Calculated properties

BaAg2SiS4 (space group I222); r2SCAN; volume: 23.2 Å³/atom
LaScGa2 (space group Cmmm); rVV10; density of states within about 0.4 eV of the Fermi level: 0.670 states/eV per atom
Y3Sc2InN6 (space group P3m1); PBEsol; hole mass (harmonic mean over directions): 0.424 m_e; shear modulus (Hill average): 117.2 GPa; Young's modulus (Hill average): 289.7 GPa; elastic constant C11: 351.5 GPa; elastic constant C12: 105.5 GPa
Ca2Co3Au (space group R-3m), +2% biaxial strain parallel to (10-10); PBEsol; net magnetic moment: 0.61 μB/atom
YLaPdCu (space group F-43m); MS1; formation energy: -0.50 eV/atom
CsTaAs2 (space group I-42d); HSE06; formation energy: -0.31 eV/atom
Cd3Hg3S2Se4 (space group P3m1); PBEsol; lowest optical phonon at the zone centre (negative if imaginary): 17.18 cm⁻¹
Ti2TaNbCu8 (space group C2/m), -1% biaxial strain parallel to (010); HSE06; density of states within about 0.4 eV of the Fermi level: 0.342 states/eV per atom; energy relative to the unstrained cell: 2.890 meV/atom; mean in-plane stress, positive in tension: -3.528 GPa